zirconium(IV) sulfide [Fm-3m, #225] was studied in RPA@r2SCAN, where its E_form equals -1.55 eV per atom. In the lab, ZrS2 (trigonal, P-3m1) shows a formation enthalpy of -569 kJ/mol. MnNi2Pd2Cu3 [P4mm, #99] (superlattice, 1/1 stacking) was studied in r2SCAN, where its average DOS within approximately ±0.4 eV of the Fermi level equals 0.779 states/eV per atom, its spin polarization near the Fermi level equals -27.40 % and its maximum spin magnetic moment on a single atom equals 3.696 μ_B. Ba2Sr2AgAuO4F2 [Cm, #8] (superlattice, 2/2 stacking) was studied in PBEsol, where its average ε_∞ equals 3.780 and its zero-frequency electronic refractive index (directional average) equals 1.944. CrFeCoRu [Pmm2, #25] (superlattice, 2/2 stacking) was studied in MACE-MPA-0 (machine-learned potential), where its E_form equals 0.09 eV per atom. Within rev-vdW-DF2, a two-dimensional (2D) nanosheet of NbS2H (bilayer, 180° twist, S on top of Nb) is found to have a computed E_g of 1.84 eV. ZrNiAuAl [P-3m1, #164] was studied in r2SCAN+rVV10, where its average DOS within approximately ±0.4 eV of the Fermi level equals 0.454 states/eV per atom. Within PET-OMat-S (machine-learned potential), Ta2RhCu5 [Amm2, #38] is found to have an E_form of 0.02 eV per atom. Within WC, MoPt2Pd2 [C2/m, #12] (remark: doubtful: it includes the strain energy of another functional's geometry) is found to have an E_form of -0.23 eV per atom. Within PBEsol, Co2Al2Ga [P-3m1, #164] is found to have an average DOS within approximately ±0.4 eV of the Fermi level of 0.746 states/eV per atom. Within PBEsol, Gd4BiSbO4 [Pmmn, #59] (superlattice, 2/2 stacking) is found to have an E_form of -2.73 eV per atom. Within PBEsol, NbRuCoAl [F-43m, #216] is found to have a unit cell dimension a of 6.024 Å, a density ρ of 8.504 g/cc, an average nearest-neighbor distance ⟨d_NN⟩ of 2.609 Å and a mean Nb–neighbor distance (8 nearest neighbors) of 2.609 Å. Within r2SCAN, TiBrClI2 [Cmmm, #65] (superlattice, 1/1 stacking) is found to have a computed E_g of 0.67 eV. Within r2SCAN, Sc3BiSeS [Pmmm] (1 + 1 superlattice) is found to have a V/N of 21.8 Å3/atom. Within PET-OMat-S (machine-learned potential), AlCo2 [Fd-3m, #227] is found to have an E_form of -0.15 eV per atom. Within r2SCAN, CaPt2Sb2 [P4/nmm] is found to have a density ρ of 9.845 g/cc, an average nearest-neighbor distance ⟨d_NN⟩ of 2.781 Å, a unit cell dimension a of 4.631 Å, a cell parameter along the c axis of 10.60 Å and a mean Ca–neighbor distance (18 nearest neighbors) of 3.577 Å. Within r2SCAN, TaAu4Ag [P4/mmm, #123] is found to have a density ρ of 17.07 g/cc, an average nearest-neighbor distance ⟨d_NN⟩ of 2.875 Å, a unit cell dimension a of 2.938 Å, a cell parameter along the c axis of 12.14 Å and a mean Ta–neighbor distance (12 nearest neighbors) of 2.883 Å. Within r2SCAN, Ti3Ag3Pt2 [R-3m, #166] (superlattice, 2/2 stacking) is found to have a density ρ of 10.79 g/cc, an average nearest-neighbor distance ⟨d_NN⟩ of 2.718 Å, a unit cell dimension a of 5.698 Å, a cell parameter along the c axis of 28.15 Å, a mean Ti–neighbor distance (12 nearest neighbors) of 2.836 Å and a mean Ag–neighbor distance (12 nearest neighbors) of 2.883 Å. CaCo2SiGe [I4mm, #107] was studied in HSE06, where its computed E_g equals 0.00 eV. Within revTPSS, ZrV2C [Cmcm, #63] is found to have an average DOS within approximately ±0.4 eV of the Fermi level of 0.825 states/eV per atom. Within r2SCAN, ordered Ta2.5Nb2.5Mn [Pmmm, #47] (superlattice, 1/1 stacking) is found to have an average DOS within approximately ±0.4 eV of the Fermi level of 0.985 states/eV per atom. Within r2SCAN, TiCo2CuAlGa [Pmc21] (2 + 2 superlattice) is found to have a mean Ga–neighbor distance (14 nearest neighbors) of 2.695 Å. ordered Sc0.25Ga0.25In0.25Al0.25N [Pm, #6] (superlattice, 1/1 stacking) was studied in LDA (remark: doubtful: it includes the strain energy of another functional's geometry), where its E_form equals -1.30 eV per atom. Within r2SCAN, ZrTiTe2 [P-6m2] (2 + 2 superlattice) is found to have a density ρ of 7.175 g/cc, an average nearest-neighbor distance ⟨d_NN⟩ of 2.849 Å, a unit cell dimension a of 3.745 Å, a cell parameter along the c axis of 15.02 Å, a mean Zr–neighbor distance (6 nearest neighbors) of 2.921 Å and a mean Ti–neighbor distance (6 nearest neighbors) of 2.809 Å. Within LDA, PbSeS [P21212, #18] (superlattice, 2/2 stacking) is found to have an onset energy of strong light absorption (abs. coeff. 10/μm) of 1.047 eV, an optical reflectivity at a wavelength of 589 nm of 35.43 %, a real refractive index (589 nm) of 3.390, an extinction coefficient at 589 nm of 1.315, a real refractive index (193 nm) of 1.335 and an extinction coefficient at 193 nm of 1.780.